{"compound": "Si0.5Ge0.5(100)-(2×1), with one H on each dimer atom, then modified (added HF: 4.9 per nm²)", "system": "recoil ejection of F from the surface, kick along the outward normal to the F atom, which has 1 F-Si bond to the surface and is outermost, 1.22 nm² cell at 0 K, one trajectory after a recoil of 7.923 eV", "method": "r2SCAN molecular dynamics", "gain in potential energy (at 6.27 fs) [eV]": 1.81, "gain in potential energy (at 13.78 fs) [eV]": 3.74, "gain in potential energy (at 22.68 fs) [eV]": 4.98, "gain in potential energy (at 33.18 fs) [eV]": 5.69, "gain in potential energy (at 46.68 fs) [eV]": 6.07, "gain in potential energy (at 63.18 fs) [eV]": 6.16}
{"compound": "Mn at the (10-13)[1-210] symmetric tilt grain boundary in hcp Ru", "system": "one solute atom per 0.67 nm²", "method": "GGA-PBEsol", "remark": "only its sign in r2SCAN was checked against measurements", "Rice-Wang change in the work of separation per solute atom (negative if embrittling) (solute left where the cleavage finds it) [eV]": -0.16}
{"compound": "hydroxyl-terminated bixbyite In2O3(111) (3.4 bridging OH nm⁻²) with an additional 0.6 HF nm⁻² adsorbed", "system": "reaction HF(g) → HF(surface, split or whole), 1.78 nm² cell", "method": "r2SCAN+rVV10", "remark": "not checked against measurements", "mean reaction energy (from zero up to this coverage) [eV]": -1.62}
{"compound": "solution-phase equilibrium C6H5N3 + [Pb(H2O)6]²⁺ ⇌ [Pb(C6H5N3)(H2O)4]²⁺ + 2 H2O (solvent: water)", "system": "ligand, in any protonation state: benzotriazole", "method": "ωB97M-V/C-PCM//B3LYP-D4 with no outer waters", "remark": "the same calculation in ωB97M-V/SMD missed its lab check", "log10 of the binding constant at 25 °C": -1.9}
{"compound": "IGZO (InGaZnO4)", "space_group": "No. 10", "system": "pair made of an Al-for-Ga substitution and an O self-interstitial, Ga and Zn ordered in rows, charge +1, spin 1/2, about Cs symmetry", "method": "PBEsol on HSE06 geometries", "net spin on all the Al atoms [electrons]": 0.00, "net spin on all the Ga atoms [electrons]": 0.00, "net spin on all the In atoms [electrons]": 0.01, "net spin on all the O atoms [electrons]": 0.98, "net spin on all the Zn atoms [electrons]": 0.01}
{"compound": "gaseous MoH2(CO)3", "method": "ωB97X-D3(BJ)", "remark": "a species has a lower, rearranged form", "dipole moment [D]": 3.67}
{"compound": "tetragonal (P4mm) PbZr0.5Ti0.5O3(001) sandwiched between NiO2-terminated LaNiO3(001) electrodes under short-circuit conditions", "system": "17 cation planes thick, ending in PbO, ordered alloy, cubic perovskite LaNiO3 strained to fit the film, abrupt single-domain model", "method": "RPBE on r2SCAN+rVV10 geometries", "remark": "the same calculation in HSE06 missed its lab check; the electrode is strained by up to 5.1%; sensitive to spin; carriers spilled into the film in r2SCAN+rVV10, so barriers and fields reflect a pinned band edge, not the interface", "electron barrier (interface that the polarization points away from) [eV]": 2.71, "electron barrier (interface that the polarization points toward) [eV]": 1.53, "hole barrier (interface that the polarization points away from) [eV]": -0.20, "hole barrier (interface that the polarization points toward) [eV]": 0.98}
{"compound": "zirconia (ZrO2)", "space_group": "No. 29", "system": "W-for-Zr substitution", "method": "HSE", "distance from the W atom to its nearest neighbour, O (charge -1) [Å]": 2.07, "displacement of the W atom from the lattice site (charge -1) [Å]": 0.32, "distance from the W atom to its nearest neighbour, O (charge -3) [Å]": 2.01, "displacement of the W atom from the lattice site (charge -3) [Å]": 0.73, "distance from the W atom to its nearest neighbour, O (charge -4) [Å]": 2.03, "displacement of the W atom from the lattice site (charge -4) [Å]": 0.88}
{"compound": "H-covered AlN(0001)", "system": "reaction Mg(C5H5)2(g) + H* → MgC5H5* + C5H6(g) (exchange with a surface group; the molecule's C atom bonds to the surface group's H atom, and the rest of the molecule stays on the surface) at a surface Al atom, H on three top atoms in four, 1.00 nm² cell", "method": "r2SCAN+rVV10", "remark": "not checked against measurements; the product isn't quite the equation's", "reverse barrier (from the adsorbed products) [eV]": 2.54}
{"compound": "rock-salt magnesium oxide", "system": "H interstitial defect, in its lowest form at each charge", "method": "DD-r2SCAN", "remark": "not checked against measurements", "relaxation volume (charge -1, Fermi level at the valence band top) [Å³]": 11.0, "relaxation volume (charge -1, Fermi level at the conduction band bottom) [Å³]": 0.6, "slope of the formation energy with tensile biaxial strain in the (001) plane (charge -1, Fermi level at the valence band top) [meV/%]": -173, "slope of the formation energy with tensile strain under uniaxial stress along [110] (charge -1, Fermi level at the valence band top) [meV/%]": -81}
{"compound": "non-crystalline In–Ga–Zn oxide with [In]:[Ga]:[Zn] = 1:1:2", "system": "Ga atom (bonded to 4 O; 2.70 Å from the defect) at an O vacancy holding two H (charge 0; as two H on metals; the missing O was bonded to 1 In, 1 Ga and 2 Zn; nearest metals In at 1.9 Å, Zn at 2.4 Å, Zn at 2.4 Å, Ga at 2.7 Å and Zn at 3.4 Å)", "method": "HSE06 on r2SCAN geometries", "remark": "such values missed their lab check; a learned potential made the glass; includes a lasting rearrangement of the glass", "quadrupole coupling C_Q of ⁷¹Ga [MHz]": 23.2}
{"compound": "amorphous In-Ga-Zn oxide (In:Ga:Zn = 4:1:1)", "system": "O atom (bonded to 3 In and 1 Ga; to 2 In and 1 Ga without the defect; 3.63 Å from the defect) at interstitial H (charge -1; as a hydroxyl; nearest metals Ga at 2.4 Å, In at 2.6 Å, In at 2.7 Å, In at 2.8 Å and In at 3.2 Å)", "method": "HSE06 on r2SCAN geometries", "remark": "such values missed their lab check; a learned potential made the glass; metals trap two of the electrons, and in HSE06 such forms are almost never as stable as charge +1; includes a lasting rearrangement of the glass; the sign means little, as η is near 1", "quadrupole coupling C_Q of ¹⁷O [MHz]": -3.66}
{"compound": "an isolated pair of neutral C and Sb atoms", "system": "lowest electronic state found, head-on collision, by centre-of-mass energy", "method": "scalar-relativistic LDA", "remark": "not checked against measurements", "distance of closest approach (at 1000 eV) [Å]": 0.4287, "distance of closest approach (at 3000 eV) [Å]": 0.2726}
{"compound": "adlayer of NH3 on the Si-terminated (111) surface of NiSi2", "system": "1.15 nm² cell", "method": "rev-vdW-DF2", "work function (5.2 per nm²) [eV]": 2.23, "mean Bader charge per adsorbate (5.2 per nm²) [e]": -0.15}
{"compound": "SiF2 on the 2×1 reconstructed Si(100) surface terminated by one H per dimer atom", "system": "coverage 0.85 per nm², intact", "method": "r2SCAN+rVV10", "remark": "not checked against measurements; at best metastable, as a reacted form is lower in r2SCAN+rVV10", "adsorption energy (negative if bound) [eV]": -0.41}
{"compound": "Rh", "space_group": "Fm-3m", "system": "C migration by the interstitial mechanism, path: the lowest for long-range travel", "method": "GGA-PBEsol", "migration barrier [eV]": 1.83}